Relaxed structures from a DFT study of Hf at the coincidence interface of Cu(111) with Ta-terminated WC-type TaN(0001)

They can include metastable forms and reference structures, such as a clean host or a free molecule. Learned potentials proposed many of the starting structures, and made any amorphous part.

A periodic cell (Cu83HfN27Ta36), relaxed in r2SCAN with the first 30 atoms held:
147
Lattice="7.5849 4.3791 0 -7.5849 4.3791 0 0 0 25.7241" pbc="T T T"
N 2.486 1.462 21.23
N -0.05 2.927 21.23
N 5.007 2.927 21.23
N -2.579 4.377 21.23
N 2.478 4.377 21.23
N 7.535 4.377 21.23
N -0.042 5.841 21.23
N 5.015 5.841 21.23
N 2.478 7.306 21.23
Ta -0.865 1.463 22.699
Ta -3.431 2.9 22.699
Ta 1.626 2.899 22.699
Ta -5.96 4.403 22.699
Ta -0.904 4.404 22.699
Ta 4.153 4.404 22.699
Ta -3.393 5.842 22.699
Ta 1.664 5.842 22.699
Ta -0.902 7.279 22.699
Cu -1.906 1.466 25.014
Cu 0.795 1.462 24.975
Cu -5.442 3.501 25.014
Cu -0.385 3.5 25.014
Cu 4.672 3.501 25.014
Cu -2.908 3.8 25.014
Cu 2.149 3.8 25.014
Cu -4.434 5.844 25.014
Cu -1.733 5.841 24.975
Cu 0.622 5.845 25.014
Cu 3.324 5.841 24.975
Cu -0.38 8.179 25.014
Cu -1.734 2.924 1.348
Cu 3.326 2.918 1.347
Cu 0.801 7.303 1.347
Cu -0.481 0.771 1.359
Cu -4.219 2.913 1.356
Cu 0.838 2.916 1.358
Cu -5.551 5.08 1.357
Cu -0.492 5.08 1.359
Cu 2.047 5.15 1.358
Cu 4.564 5.08 1.36
Cu -3.008 5.15 1.356
Cu -1.69 7.294 1.359
Cu -2.991 2.183 3.415
Cu -0.471 2.206 3.407
Cu 2.065 2.185 3.415
Cu -6.796 4.382 3.416
Cu -4.259 4.382 3.4
Cu -1.737 4.381 3.416
Cu 0.798 4.382 3.418
Cu 3.317 4.367 3.408
Cu 5.854 4.382 3.415
Cu -2.988 6.577 3.415
Cu -0.45 6.569 3.408
Cu 2.068 6.575 3.415
Cu 0.777 1.477 5.449
Cu 3.329 5.812 5.449
Cu -1.701 5.854 5.449
Cu -1.734 1.466 5.479
Cu 2.061 3.642 5.485
Cu 4.593 3.643 5.48
Cu -5.52 3.652 5.458
Cu -2.994 3.651 5.457
Cu -0.471 3.66 5.485
Cu -4.255 5.841 5.457
Cu 0.812 5.844 5.484
Cu -0.457 8.035 5.48
Cu -0.478 0.743 7.532
Cu -4.258 2.875 7.477
Cu 0.777 2.931 7.545
Cu -5.558 5.139 7.477
Cu -2.948 5.131 7.477
Cu -0.441 5.129 7.546
Cu 2.071 5.085 7.546
Cu 4.593 5.093 7.532
Cu -1.71 7.31 7.533
Cu -1.745 2.936 7.553
Cu 3.328 2.898 7.554
Cu 0.824 7.31 7.555
Cu -2.969 2.139 9.599
Cu -0.475 2.162 9.618
Cu 2.007 2.283 9.637
Cu -6.837 4.39 9.6
Hf -4.254 4.381 9.648
Cu -1.619 4.385 9.638
Cu 0.802 4.382 9.632
Cu 3.363 4.383 9.618
Cu 5.859 4.381 9.615
Cu 2.019 6.474 9.639
Cu -2.957 6.614 9.602
Cu -0.481 6.597 9.618
Cu -1.854 1.444 11.693
Cu 0.811 1.397 11.73
Cu -0.316 3.464 11.731
Cu 4.673 3.549 11.697
Cu 2.155 3.873 11.731
Cu 0.565 5.808 11.729
Cu -1.791 5.863 11.731
Cu 3.381 5.885 11.73
Cu -0.411 8.148 11.695
Cu -5.506 3.442 11.776
Cu -2.812 3.763 11.775
Cu -4.446 5.94 11.774
Ta -0.865 1.47 14.021
Ta -3.441 2.892 14.033
Ta 1.621 2.902 14.025
Ta -5.962 4.416 14.034
Ta -0.899 4.406 14.025
Ta 4.146 4.398 14.021
Ta -3.381 5.837 14.034
Ta 1.664 5.836 14.025
Ta -0.895 7.275 14.021
N 2.489 1.466 15.497
N -0.053 2.929 15.493
N 5.008 2.925 15.491
N -2.576 4.373 15.496
N 2.477 4.374 15.493
N 7.535 4.38 15.491
N -0.039 5.842 15.493
N 5.012 5.84 15.491
N 2.473 7.306 15.496
Ta -0.892 1.462 16.914
Ta -3.419 2.922 16.918
Ta 1.638 2.922 16.916
Ta -5.946 4.381 16.918
Ta -0.89 4.381 16.916
Ta 4.168 4.38 16.914
Ta -3.418 5.841 16.918
Ta 1.638 5.841 16.916
Ta -0.89 7.302 16.914
N 2.482 1.462 18.363
N -0.048 2.922 18.362
N 5.01 2.923 18.362
N -2.576 4.381 18.363
N 2.481 4.381 18.362
N 7.536 4.381 18.362
N -0.047 5.842 18.362
N 5.01 5.84 18.362
N 2.48 7.301 18.363
Ta -0.891 1.462 19.808
Ta -3.418 2.922 19.808
Ta 1.638 2.922 19.808
Ta -5.946 4.381 19.808
Ta -0.89 4.381 19.808
Ta 4.167 4.381 19.808
Ta -3.419 5.841 19.808
Ta 1.638 5.841 19.808
Ta -0.89 7.301 19.808

A periodic cell (Cu83HfN27Ta36), relaxed in r2SCAN with the first 30 atoms held:
147
Lattice="7.5849 4.3791 0 -7.5849 4.3791 0 0 0 25.7241" pbc="T T T"
N 2.486 1.462 21.23
N -0.05 2.927 21.23
N 5.007 2.927 21.23
N -2.579 4.377 21.23
N 2.478 4.377 21.23
N 7.535 4.377 21.23
N -0.042 5.841 21.23
N 5.015 5.841 21.23
N 2.478 7.306 21.23
Ta -0.865 1.463 22.699
Ta -3.431 2.9 22.699
Ta 1.626 2.899 22.699
Ta -5.96 4.403 22.699
Ta -0.904 4.404 22.699
Ta 4.153 4.404 22.699
Ta -3.393 5.842 22.699
Ta 1.664 5.842 22.699
Ta -0.902 7.279 22.699
Cu -1.906 1.466 25.014
Cu 0.795 1.462 24.975
Cu -5.442 3.501 25.014
Cu -0.385 3.5 25.014
Cu 4.672 3.501 25.014
Cu -2.908 3.8 25.014
Cu 2.149 3.8 25.014
Cu -4.434 5.844 25.014
Cu -1.733 5.841 24.975
Cu 0.622 5.845 25.014
Cu 3.324 5.841 24.975
Cu -0.38 8.179 25.014
Cu -1.731 2.899 1.348
Cu 3.324 2.899 1.345
Cu -0.483 0.748 1.357
Cu -4.219 2.89 1.354
Cu 0.839 2.893 1.353
Cu -5.55 5.054 1.354
Cu -3.011 5.126 1.359
Cu -0.493 5.055 1.354
Cu 2.045 5.125 1.354
Cu 4.566 5.055 1.354
Cu -1.69 7.269 1.355
Cu 0.797 7.277 1.351
Cu -2.987 2.141 3.411
Cu 2.068 2.14 3.407
Cu -0.458 2.159 3.405
Cu -6.797 4.334 3.414
Cu -4.261 4.334 3.408
Cu -1.74 4.336 3.413
Cu 0.797 4.341 3.405
Cu 3.32 4.337 3.406
Cu 5.857 4.337 3.407
Cu -2.993 6.536 3.407
Cu -0.464 6.519 3.415
Cu 2.067 6.53 3.407
Cu -1.709 1.405 5.452
Cu 0.803 1.394 5.46
Cu -5.525 3.573 5.461
Cu -2.996 3.585 5.475
Cu -0.465 3.595 5.461
Cu 2.064 3.587 5.452
Cu 4.595 3.592 5.458
Cu -4.254 5.772 5.459
Cu -1.742 5.781 5.462
Cu 0.801 5.781 5.466
Cu 3.333 5.776 5.46
Cu -0.467 7.962 5.481
Cu -0.444 0.644 7.534
Cu -4.264 2.821 7.533
Cu -1.714 2.846 7.528
Cu 0.797 2.839 7.497
Cu 3.336 2.833 7.497
Cu -5.512 5 7.489
Cu -3 5.024 7.547
Cu 2.069 5.028 7.506
Cu 4.635 5.05 7.481
Cu -0.483 5.053 7.494
Cu -1.747 7.217 7.538
Cu 0.8 7.207 7.557
Cu 2.049 2.05 9.497
Cu 0.739 4.295 9.513
Cu 3.424 4.315 9.481
Cu -2.978 2.116 9.574
Cu -0.442 2.068 9.603
Cu -4.265 4.229 9.594
Cu -6.728 4.271 9.6
Cu -1.706 4.302 9.579
Cu 5.884 4.284 9.585
Cu 2.047 6.395 9.645
Cu -3.046 6.451 9.645
Cu -0.516 6.504 9.603
Cu -2.891 3.627 11.638
Hf 2.191 3.636 11.612
Cu -1.811 1.315 11.655
Cu -5.465 3.337 11.748
Cu -0.459 3.402 11.701
Cu 4.821 3.43 11.738
Cu -4.4 5.551 11.675
Cu -1.779 5.701 11.736
Cu 0.558 5.748 11.701
Cu 3.454 5.807 11.721
Cu -0.329 8.048 11.658
Cu 0.8 1.345 11.755
Ta -0.872 1.48 14.012
Ta -3.434 2.923 14.008
Ta -5.951 4.408 14.023
Ta -0.888 4.417 14.02
Ta 4.144 4.41 14.033
Ta 1.673 5.84 14.014
Ta -3.396 5.88 14.011
Ta -0.898 7.298 14.013
Ta 1.602 2.903 14.136
N 2.497 1.461 15.512
N -0.075 2.94 15.52
N 5.006 2.939 15.49
N -2.578 4.397 15.478
N 2.48 4.392 15.511
N 7.535 4.39 15.484
N -0.04 5.852 15.486
N 5.012 5.854 15.489
N 2.478 7.318 15.486
Ta -0.895 1.47 16.916
Ta -3.419 2.932 16.909
Ta 1.636 2.929 16.939
Ta -5.947 4.388 16.916
Ta -0.894 4.393 16.917
Ta 4.167 4.392 16.921
Ta -3.417 5.849 16.916
Ta 1.638 5.852 16.917
Ta -0.89 7.31 16.91
N 2.483 1.465 18.368
N -0.053 2.928 18.368
N 5.01 2.928 18.362
N -2.577 4.388 18.361
N 2.481 4.39 18.369
N 7.536 4.386 18.361
N -0.048 5.849 18.362
N 5.009 5.849 18.362
N 2.481 7.308 18.361
Ta -0.891 1.465 19.809
Ta -3.418 2.925 19.807
Ta 1.638 2.925 19.813
Ta -5.947 4.384 19.809
Ta -0.891 4.385 19.809
Ta 4.167 4.384 19.81
Ta -3.418 5.844 19.809
Ta 1.637 5.845 19.809
Ta -0.89 7.304 19.807

A periodic cell (Cu83HfN27Ta36), relaxed in r2SCAN with the first 30 atoms held:
147
Lattice="7.5849 4.3791 0 -7.5849 4.3791 0 0 0 25.7241" pbc="T T T"
N 2.486 1.462 21.23
N -0.05 2.927 21.23
N 5.007 2.927 21.23
N -2.579 4.377 21.23
N 2.478 4.377 21.23
N 7.535 4.377 21.23
N -0.042 5.841 21.23
N 5.015 5.841 21.23
N 2.478 7.306 21.23
Ta -0.865 1.463 22.699
Ta -3.431 2.9 22.699
Ta 1.626 2.899 22.699
Ta -5.96 4.403 22.699
Ta -0.904 4.404 22.699
Ta 4.153 4.404 22.699
Ta -3.393 5.842 22.699
Ta 1.664 5.842 22.699
Ta -0.902 7.279 22.699
Cu -1.906 1.466 25.014
Cu 0.795 1.462 24.975
Cu -5.442 3.501 25.014
Cu -0.385 3.5 25.014
Cu 4.672 3.501 25.014
Cu -2.908 3.8 25.014
Cu 2.149 3.8 25.014
Cu -4.434 5.844 25.014
Cu -1.733 5.841 24.975
Cu 0.622 5.845 25.014
Cu 3.324 5.841 24.975
Cu -0.38 8.179 25.014
Cu -0.493 0.751 1.356
Cu -4.233 2.894 1.359
Cu -1.744 2.9 1.351
Cu 0.823 2.895 1.359
Cu 3.313 2.903 1.351
Cu -5.563 5.058 1.357
Cu -3.028 5.13 1.356
Cu -0.506 5.057 1.356
Cu 2.031 5.126 1.358
Cu 4.551 5.058 1.357
Cu -1.704 7.272 1.358
Cu 0.784 7.281 1.352
Cu -3.016 2.144 3.418
Cu 2.041 2.146 3.41
Cu -0.488 2.159 3.416
Cu -6.82 4.338 3.417
Cu -4.286 4.34 3.413
Cu -1.773 4.342 3.407
Cu 0.77 4.343 3.413
Cu 3.293 4.341 3.417
Cu 5.836 4.345 3.402
Cu -3.017 6.538 3.415
Cu -0.487 6.522 3.417
Cu 2.041 6.531 3.411
Cu -1.756 1.405 5.473
Cu 0.766 1.404 5.467
Cu -5.558 3.579 5.46
Cu -3.038 3.59 5.479
Cu -0.519 3.605 5.453
Cu 2.025 3.592 5.467
Cu 4.572 3.606 5.451
Cu -4.293 5.783 5.466
Cu -1.773 5.783 5.471
Cu 0.766 5.779 5.479
Cu 3.289 5.777 5.481
Cu -0.497 7.973 5.476
Cu -0.494 0.653 7.546
Cu -4.32 2.83 7.544
Cu -1.788 2.848 7.532
Cu 0.712 2.866 7.503
Cu 3.319 2.864 7.5
Cu -5.565 5.013 7.511
Cu -3.055 5.024 7.544
Cu -0.524 5.044 7.524
Cu 4.56 5.048 7.524
Cu -1.767 7.226 7.52
Cu 0.759 7.206 7.537
Cu 2.016 5.007 7.556
Cu -0.615 2.04 9.624
Cu -3.062 2.121 9.597
Cu -6.841 4.225 9.605
Cu -4.301 4.217 9.648
Cu -1.742 4.281 9.597
Cu 5.765 4.27 9.584
Cu 0.678 4.369 9.637
Cu 3.341 4.375 9.625
Cu -2.987 6.416 9.597
Cu 1.988 6.437 9.63
Cu -0.545 6.492 9.596
Hf 1.996 2.154 9.713
Cu -2.902 3.607 11.648
Cu -0.589 7.987 11.6
Cu -1.946 1.269 11.719
Cu -0.387 3.331 11.736
Cu 4.445 3.33 11.702
Cu -5.628 3.359 11.731
Cu -1.874 5.711 11.747
Cu 3.318 5.838 11.743
Cu 0.661 1.197 11.815
Cu 2.052 3.894 11.764
Cu -4.503 5.515 11.84
Cu 0.464 5.743 11.766
Ta -0.879 1.484 14.041
Ta -3.434 2.917 14.016
Ta 1.631 2.891 14.012
Ta -5.94 4.411 14.045
Ta -0.888 4.414 14.019
Ta 4.165 4.419 14.017
Ta 1.666 5.854 14.032
Ta -0.893 7.292 14.006
Ta -3.379 5.869 14.057
N 2.495 1.47 15.505
N -0.045 2.938 15.49
N 5.017 2.943 15.496
N -2.57 4.391 15.496
N 2.483 4.385 15.484
N 7.539 4.391 15.493
N -0.035 5.852 15.488
N 5.014 5.854 15.494
N 2.483 7.315 15.499
Ta -0.886 1.47 16.919
Ta -3.413 2.931 16.915
Ta 1.644 2.93 16.914
Ta -5.943 4.389 16.922
Ta -0.884 4.39 16.914
Ta 4.171 4.39 16.915
Ta 1.643 5.848 16.916
Ta -3.412 5.851 16.923
Ta -0.884 7.311 16.913
N 2.484 1.469 18.364
N -0.043 2.928 18.362
N 5.014 2.93 18.363
N -2.572 4.386 18.363
N 2.484 4.386 18.361
N 7.54 4.386 18.363
N -0.044 5.848 18.361
N 5.012 5.848 18.362
N 2.485 7.306 18.363
Ta -0.889 1.465 19.808
Ta -3.416 2.925 19.808
Ta 1.64 2.925 19.808
Ta -5.945 4.384 19.809
Ta -0.888 4.384 19.808
Ta 4.168 4.384 19.808
Ta -3.417 5.844 19.81
Ta 1.639 5.844 19.808
Ta -0.888 7.304 19.808

A periodic cell (Cu83HfN27Ta36), relaxed in r2SCAN with the first 30 atoms held:
147
Lattice="7.5849 4.3791 0 -7.5849 4.3791 0 0 0 25.7241" pbc="T T T"
N 2.486 1.462 21.23
N -0.05 2.927 21.23
N 5.007 2.927 21.23
N -2.579 4.377 21.23
N 2.478 4.377 21.23
N 7.535 4.377 21.23
N -0.042 5.841 21.23
N 5.015 5.841 21.23
N 2.478 7.306 21.23
Ta -0.865 1.463 22.699
Ta -3.431 2.9 22.699
Ta 1.626 2.899 22.699
Ta -5.96 4.403 22.699
Ta -0.904 4.404 22.699
Ta 4.153 4.404 22.699
Ta -3.393 5.842 22.699
Ta 1.664 5.842 22.699
Ta -0.902 7.279 22.699
Cu -1.906 1.466 25.014
Cu 0.795 1.462 24.975
Cu -5.442 3.501 25.014
Cu -0.385 3.5 25.014
Cu 4.672 3.501 25.014
Cu -2.908 3.8 25.014
Cu 2.149 3.8 25.014
Cu -4.434 5.844 25.014
Cu -1.733 5.841 24.975
Cu 0.622 5.845 25.014
Cu 3.324 5.841 24.975
Cu -0.38 8.179 25.014
Cu -1.718 2.863 1.347
Cu 0.854 2.851 1.348
Cu 3.343 2.865 1.346
Cu -5.533 5.02 1.349
Cu 0.813 7.241 1.344
Cu -0.466 0.712 1.357
Cu -4.203 2.855 1.351
Cu -0.475 5.017 1.351
Cu 4.582 5.019 1.353
Cu -2.995 5.092 1.361
Cu 2.061 5.089 1.359
Cu -1.675 7.233 1.353
Cu -2.963 2.074 3.411
Cu -0.436 2.089 3.403
Cu 2.099 2.074 3.405
Cu -6.766 4.266 3.401
Cu -4.232 4.273 3.398
Cu -1.712 4.269 3.412
Cu 0.827 4.262 3.397
Cu 3.35 4.27 3.413
Cu 5.887 4.27 3.401
Cu -0.43 6.448 3.405
Cu -2.96 6.471 3.413
Cu 2.096 6.465 3.407
Cu 0.841 1.298 5.44
Cu 0.849 5.657 5.444
Cu -1.686 1.302 5.454
Cu -5.478 3.485 5.45
Cu -2.966 3.496 5.461
Cu -0.427 3.487 5.455
Cu 2.11 3.489 5.465
Cu 4.648 3.5 5.463
Cu -4.207 5.683 5.458
Cu -1.685 5.679 5.471
Cu 3.371 5.675 5.476
Cu -0.421 7.859 5.455
Cu -0.41 0.512 7.489
Cu -4.219 2.703 7.538
Cu -1.706 2.726 7.49
Cu 0.852 2.704 7.493
Cu 3.417 2.729 7.496
Cu -5.457 4.898 7.475
Cu -2.941 4.907 7.541
Cu -0.398 4.879 7.508
Cu 4.671 4.908 7.535
Cu 0.862 7.043 7.47
Cu -1.665 7.092 7.542
Cu 2.129 4.883 7.557
Cu -0.466 1.941 9.496
Cu 2.18 1.95 9.484
Cu -6.693 4.063 9.452
Cu -0.396 6.255 9.546
Cu -2.959 1.95 9.591
Cu 0.877 4.048 9.612
Cu -4.224 4.11 9.589
Cu -1.638 4.134 9.571
Cu 3.479 4.143 9.589
Cu 5.972 4.11 9.648
Cu -2.914 6.309 9.619
Cu 2.1 6.27 9.64
Hf 0.827 1.145 11.624
Cu -2.855 3.433 11.586
Cu 2.356 3.395 11.616
Cu -4.204 5.477 11.644
Cu -0.218 7.565 11.563
Cu -1.879 1.123 11.721
Cu -0.465 3.276 11.74
Cu 0.769 5.343 11.692
Cu -1.665 5.532 11.739
Cu 3.346 5.545 11.73
Cu -5.357 3.218 11.797
Cu 4.807 3.248 11.786
Ta -3.446 2.936 14.002
Ta 1.611 2.954 14.022
Ta -0.896 4.427 14.029
Ta 4.151 4.431 14.032
Ta -3.405 5.899 14.022
Ta 1.656 5.899 14.022
Ta -0.923 7.343 14.007
Ta -0.887 1.499 14.062
Ta -5.94 4.402 14.096
N -2.585 1.492 15.5
N 2.48 1.501 15.5
N -0.057 2.959 15.502
N 4.999 2.956 15.492
N -2.583 4.414 15.485
N 2.471 4.412 15.491
N 7.527 4.409 15.507
N -0.055 5.877 15.486
N 2.48 7.323 15.512
Ta -0.897 1.487 16.927
Ta -3.421 2.947 16.916
Ta 1.633 2.948 16.919
Ta -5.951 4.407 16.933
Ta -0.896 4.408 16.917
Ta 4.16 4.406 16.919
Ta -3.423 5.865 16.917
Ta 1.631 5.864 16.918
Ta -0.896 7.325 16.916
N 2.478 1.481 18.367
N -0.051 2.94 18.365
N 5.006 2.938 18.363
N -2.58 4.398 18.362
N 2.476 4.398 18.363
N 7.532 4.397 18.368
N -0.051 5.859 18.363
N 5.004 5.859 18.364
N 2.479 7.316 18.365
Ta -0.893 1.471 19.811
Ta -3.42 2.931 19.809
Ta 1.636 2.931 19.81
Ta -5.948 4.389 19.812
Ta -0.892 4.39 19.809
Ta 4.165 4.389 19.809
Ta -3.421 5.85 19.809
Ta 1.636 5.85 19.809
Ta -0.892 7.31 19.81

A periodic cell (Cu84HfN27Ta36), relaxed in r2SCAN with the first 30 atoms held:
148
Lattice="7.5849 4.3791 0 -7.5849 4.3791 0 0 0 25.7241" pbc="T T T"
N 2.486 1.462 21.23
N -0.05 2.927 21.23
N 5.007 2.927 21.23
N -2.579 4.377 21.23
N 2.478 4.377 21.23
N 7.535 4.377 21.23
N -0.042 5.841 21.23
N 5.015 5.841 21.23
N 2.478 7.306 21.23
Ta -0.865 1.463 22.699
Ta -3.431 2.9 22.699
Ta 1.626 2.899 22.699
Ta -5.96 4.403 22.699
Ta -0.904 4.404 22.699
Ta 4.153 4.404 22.699
Ta -3.393 5.842 22.699
Ta 1.664 5.842 22.699
Ta -0.902 7.279 22.699
Cu -1.906 1.466 25.014
Cu 0.795 1.462 24.975
Cu -5.442 3.501 25.014
Cu -0.385 3.5 25.014
Cu 4.672 3.501 25.014
Cu -2.908 3.8 25.014
Cu 2.149 3.8 25.014
Cu -4.434 5.844 25.014
Cu -1.733 5.841 24.975
Cu 0.622 5.845 25.014
Cu 3.324 5.841 24.975
Cu -0.38 8.179 25.014
Cu -0.484 0.774 1.343
Cu -4.213 2.922 1.341
Cu -1.728 2.928 1.33
Cu 0.839 2.918 1.333
Cu 3.322 2.93 1.329
Cu -5.553 5.078 1.343
Cu -0.497 5.084 1.335
Cu 4.565 5.085 1.344
Cu -3.016 5.16 1.342
Cu 2.046 5.158 1.333
Cu -1.693 7.302 1.343
Cu 0.795 7.303 1.33
Cu -2.973 2.202 3.383
Cu -0.462 2.205 3.377
Cu 2.061 2.189 3.373
Cu -6.8 4.37 3.385
Cu -4.261 4.391 3.389
Cu -1.743 4.396 3.373
Cu 0.796 4.392 3.359
Cu 3.318 4.393 3.377
Cu 5.852 4.392 3.395
Cu -3.008 6.599 3.383
Cu -0.467 6.574 3.376
Cu 2.072 6.587 3.372
Cu 0.791 1.433 5.393
Cu -1.714 1.476 5.45
Cu -5.518 3.646 5.438
Cu -2.983 3.679 5.437
Cu -0.472 3.668 5.396
Cu 2.06 3.659 5.395
Cu -4.277 5.86 5.435
Cu -1.764 5.881 5.391
Cu 0.802 5.858 5.394
Cu 3.366 5.869 5.392
Cu -0.476 8.029 5.45
Cu 4.581 3.679 5.45
Cu 0.791 2.846 7.358
Cu -0.543 5.182 7.356
Cu 2.148 5.169 7.355
Cu -0.477 0.729 7.517
Cu -4.233 2.936 7.473
Cu -1.71 2.937 7.503
Cu 3.319 2.959 7.502
Cu -5.535 5.11 7.471
Cu 4.614 5.131 7.522
Cu -3.002 5.152 7.469
Cu -1.74 7.34 7.519
Cu 0.788 7.302 7.501
Cu 0.8 4.404 9.063
Cu -4.253 4.403 9.43
Cu 2.079 2.276 9.53
Cu -6.799 4.414 9.537
Cu -1.681 4.357 9.533
Cu -2.973 6.597 9.538
Cu 2.004 6.573 9.53
Cu -2.997 2.196 9.552
Cu -0.415 2.199 9.622
Cu 5.855 4.404 9.628
Cu 3.315 4.45 9.627
Cu -0.499 6.558 9.626
Cu -3.182 3.574 11.516
Cu -5.514 3.893 11.494
Hf 0.794 4.397 11.486
Cu -4.073 5.755 11.497
Cu -0.377 0.235 11.791
Cu 1.243 1.817 11.766
Cu 5.362 3.115 11.794
Cu -1.653 5.306 11.77
Cu 4.981 5.461 11.803
Cu 2.804 6.082 11.772
Cu -1.043 2.796 11.905
Cu 3.093 3.607 11.908
Cu 0.344 6.792 11.906
Ta -3.41 2.913 14.009
Ta -5.957 4.375 14.002
Ta -3.419 5.85 14.003
Ta -0.897 1.45 14.067
Ta 1.62 2.904 14.073
Ta -0.9 4.405 14.074
Ta 4.18 4.382 14.071
Ta 1.662 5.833 14.075
Ta -0.898 7.312 14.067
N 2.48 1.456 15.496
N -0.054 2.923 15.517
N 5.004 2.922 15.511
N -2.582 4.384 15.498
N 2.481 4.375 15.518
N 7.538 4.377 15.51
N -0.044 5.845 15.517
N 5.012 5.844 15.512
N 2.484 7.303 15.498
Ta -0.89 1.461 16.936
Ta -3.42 2.924 16.921
Ta 1.638 2.919 16.935
Ta -5.945 4.38 16.919
Ta -0.893 4.382 16.935
Ta 4.166 4.381 16.937
Ta -3.421 5.839 16.92
Ta 1.639 5.842 16.935
Ta -0.891 7.3 16.936
N 2.482 1.459 18.368
N -0.048 2.922 18.375
N 5.007 2.919 18.372
N -2.579 4.381 18.368
N 2.481 4.381 18.375
N 7.54 4.381 18.372
N -0.047 5.841 18.375
N 5.008 5.843 18.373
N 2.482 7.304 18.368
Ta -0.891 1.462 19.816
Ta -3.419 2.922 19.813
Ta 1.639 2.921 19.815
Ta -5.946 4.381 19.812
Ta -0.891 4.381 19.815
Ta 4.167 4.381 19.816
Ta -3.419 5.841 19.812
Ta 1.638 5.841 19.815
Ta -0.89 7.301 19.816

A periodic cell (Cu84HfN27Ta36), relaxed in r2SCAN with the first 30 atoms held:
148
Lattice="7.5849 4.3791 0 -7.5849 4.3791 0 0 0 25.7241" pbc="T T T"
N 2.486 1.462 21.23
N -0.05 2.927 21.23
N 5.007 2.927 21.23
N -2.579 4.377 21.23
N 2.478 4.377 21.23
N 7.535 4.377 21.23
N -0.042 5.841 21.23
N 5.015 5.841 21.23
N 2.478 7.306 21.23
Ta -0.865 1.463 22.699
Ta -3.431 2.9 22.699
Ta 1.626 2.899 22.699
Ta -5.96 4.403 22.699
Ta -0.904 4.404 22.699
Ta 4.153 4.404 22.699
Ta -3.393 5.842 22.699
Ta 1.664 5.842 22.699
Ta -0.902 7.279 22.699
Cu -1.906 1.466 25.014
Cu 0.795 1.462 24.975
Cu -5.442 3.501 25.014
Cu -0.385 3.5 25.014
Cu 4.672 3.501 25.014
Cu -2.908 3.8 25.014
Cu 2.149 3.8 25.014
Cu -4.434 5.844 25.014
Cu -1.733 5.841 24.975
Cu 0.622 5.845 25.014
Cu 3.324 5.841 24.975
Cu -0.38 8.179 25.014
Cu -0.468 0.809 1.338
Cu -4.197 2.954 1.331
Cu -1.711 2.96 1.334
Cu 0.858 2.951 1.341
Cu 3.341 2.955 1.335
Cu -5.534 5.109 1.341
Cu -0.476 5.115 1.339
Cu 4.577 5.114 1.339
Cu -2.991 5.189 1.338
Cu 2.063 5.188 1.331
Cu -1.675 7.332 1.343
Cu 0.811 7.337 1.327
Cu 2.101 2.235 3.381
Cu -2.954 2.258 3.369
Cu -0.428 2.268 3.389
Cu -6.772 4.445 3.377
Cu -4.222 4.449 3.371
Cu 3.349 4.444 3.375
Cu -1.694 4.455 3.379
Cu 0.835 4.45 3.369
Cu 5.873 4.455 3.377
Cu -2.96 6.644 3.394
Cu -0.431 6.634 3.376
Cu 2.1 6.649 3.361
Cu 0.843 1.546 5.433
Cu -1.692 1.573 5.429
Cu 2.116 3.712 5.387
Cu 4.626 3.75 5.444
Cu -5.479 3.759 5.399
Cu -2.918 3.771 5.391
Cu -0.399 3.761 5.429
Cu -4.207 5.927 5.447
Cu 0.85 5.945 5.4
Cu 3.382 5.943 5.389
Cu -1.67 5.95 5.437
Cu -0.457 8.142 5.398
Cu -4.133 3.098 7.361
Cu 2.142 5.148 7.351
Cu 0.781 7.488 7.378
Cu -0.415 0.873 7.465
Cu 0.888 3.044 7.464
Cu 3.399 3.034 7.511
Cu -1.651 3.07 7.46
Cu -5.457 5.236 7.516
Cu 4.632 5.241 7.487
Cu -2.912 5.261 7.484
Cu -0.375 5.27 7.501
Cu -1.678 7.428 7.508
Cu 2.109 6.68 9.077
Cu -0.334 2.377 9.427
Cu -2.958 2.327 9.505
Cu -1.653 4.555 9.5
Cu 0.888 4.593 9.549
Cu 5.944 4.557 9.49
Cu 2.179 2.367 9.58
Cu -4.147 4.518 9.56
Cu -6.656 4.558 9.598
Cu 3.375 4.554 9.644
Cu -2.917 6.757 9.57
Cu -0.373 6.796 9.675
Cu -1.357 1.622 11.426
Cu -0.476 3.828 11.496
Hf 2.247 7.089 11.459
Cu 0.991 2.054 11.667
Cu 3.427 2.953 11.744
Cu -2.826 3.488 11.651
Cu 5.631 3.61 11.734
Cu -2.283 5.677 11.676
Cu 4.078 5.46 11.841
Cu 1.773 4.489 11.854
Cu -4.727 5.095 11.893
Cu 0.231 8.611 11.926
Cu -0.042 6.111 11.985
Ta -0.904 1.439 13.994
Ta -3.462 2.898 14.04
Ta 1.629 2.873 14.049
Ta -0.898 4.369 14.005
Ta -3.415 5.817 14.047
Ta -5.96 4.34 14.094
Ta 4.133 4.332 14.063
Ta 1.638 5.815 14.098
Ta -0.899 7.292 14.071
N 2.476 1.442 15.517
N -0.058 2.901 15.49
N 5 2.901 15.523
N -2.582 4.361 15.5
N 2.471 4.351 15.525
N 7.522 4.367 15.512
N -0.06 5.821 15.513
N 4.996 5.818 15.495
N 2.472 7.282 15.537
Ta -0.9 1.449 16.916
Ta -3.422 2.906 16.929
Ta 1.629 2.905 16.93
Ta -5.955 4.368 16.943
Ta -0.898 4.364 16.918
Ta 4.161 4.366 16.934
Ta -3.424 5.824 16.932
Ta 1.631 5.824 16.944
Ta -0.898 7.285 16.937
N 2.477 1.453 18.376
N -0.055 2.911 18.367
N 5.004 2.911 18.375
N -2.579 4.37 18.37
N 2.476 4.368 18.377
N 7.529 4.374 18.373
N -0.054 5.828 18.374
N 5.007 5.831 18.37
N 2.478 7.291 18.379
Ta -0.893 1.457 19.812
Ta -3.42 2.916 19.814
Ta 1.635 2.916 19.815
Ta -5.949 4.376 19.817
Ta -0.893 4.375 19.812
Ta 4.165 4.375 19.815
Ta -3.421 5.835 19.815
Ta 1.635 5.835 19.818
Ta -0.892 7.296 19.816
